Calculated properties

Sr-Pt-Au compound Sr6Pt2Au [P-31m], +2.4% biaxial strain in the (0001) plane / r2SCAN / unit cell dimension a: 7.710 Å / lattice constant c: 6.993 Å / density: 5.133 g/cm3 / avg. NN distance rNN: 3.054 Å / shortest center-to-vertex distance in the Sr coordination polyhedron: 3.035 Å / d_max from Sr to its first coordination shell: 3.206 Å
C2 La6 Sb1 Sn1 [Fm-3m] / LAK (remark: doubtful: it includes the strain energy of another functional's geometry) / ΔHf: -0.62 eV/atom
Ti-W-Al compound TiW6Al [R-3m] / r2SCAN / bulk modulus: 259 GPa
W-Ir-Co compound WIr2Co [I4/mmm], spins up-up-down-down / WC / electronic density of states near the Fermi level (within about 0.4 eV): 0.915 states/eV per atom / largest atomic spin magnetic moment: 0.989 μB / energy relative to the state initialized with parallel spins: 14.51 meV per Co atom
Ti4Al [I4/mmm] / r2SCAN / electronic density of states near the Fermi level (within about 0.2 eV): 1.157 states/eV per atom
YCu2O4 [I41/a] / PBEsol / total magnetic moment per atom: 0.12 μ_B/atom
As4 Cd1 Cu1 Ge2 [I-4] / EV93 / electronic density of states near the Fermi level (within about 0.2 eV): 0.488 states/eV per atom
Cr-Co-Sn compound Cr2Co3Sn2 [R3m] / PET-OMat-S (machine-learned potential) / elastic modulus C44: 52.33 GPa / νH: 0.306 / longitudinal wave velocity of the polycrystalline aggregate: 4.822 km/s / transverse sound velocity vt of the polycrystalline aggregate: 2.547 km/s / Debye temperature from elastic wave velocities: 346.1 K
Hf1 S3 Se3 Zr2 [R3] / PET-MAD-S 1.6+D3(BJ) (machine-learned potential) (remark: without LO-TO splitting) / highest Γ-point phonon frequency: 302 cm^-1
chromium germanide Cr3Ge [Fm-3m], -1% biaxial strain in the (111) plane / PBEsol / cell volume per atom: 11.8 Å³ per atom
hexagonal WC [P-6m2] / rSCAN / electronic density of states near the Fermi level (within about 0.2 eV): 0.133 states/eV per atom / ΔE relative to P4/nmm: -450.1 meV/atom
Fe-Co-Pt-Ru compound Fe6CoPt2Ru [P4mm] / r2SCAN (remark: doubtful: it includes the strain energy of another functional's geometry) / ΔHf: -0.10 eV/atom
manganese gold selenide MnAuSe4 [P2/m], spins up-up-down / r2SCAN / electronic density of states near the Fermi level (within about 0.4 eV): 0.361 states/eV per atom / spin polarisation of the electronic states near the Fermi level: 11.54 % / largest atomic spin magnetic moment: 3.968 μB
B4N2PSb [Cm], -1% biaxial strain in the (100) plane / rev-vdW-DF2 / cell volume per atom: 11.3 Å³ per atom
NaTaI6 [C2/m], -2% biaxial strain in the (010) plane / HSE06+D3 / unit cell dimension a: 7.431 Å / b-axis length: 12.56 Å / lattice constant c: 7.183 Å / density: 5.073 g/cm3 / avg. NN distance rNN: 2.777 Å / shortest center-to-vertex distance in the Na coordination polyhedron: 3.069 Å
1T-platinum diselenide [P-3m1], +0.75% biaxial strain in the (0001) plane / r2SCAN+D3(BJ) (remark: without LO-TO splitting) / highest Γ-point phonon frequency: 226 cm^-1